Compound & System & Theory & Remark & Mg 2p core-electron binding energy shift ΔCEBE referenced to defect-free bulk (initial-state model, mean of 6 atoms at a distance of 2.2 Å from the defect centre) [eV] \\
\hline
MgO (magnesium oxide) & H$_\text{i}$-V$_\text{O}$, in the q = +1 charge state & r2SCAN & such values missed their lab check, which had only other elements; the H fills the vacancy; the frozen core may make Mg's shifts 10 to 20% too large & 0.64 \\